| compound | space group | functional | result |
|---|---|---|---|
| Cr₃V₂ | I4/mmm | PET-OMat-S (machine-learned potential) | formation enthalpy -0.08 eV/atom |
| C2H6Mg | P21/c | mBJ | calculated band gap E_g 5.44 eV |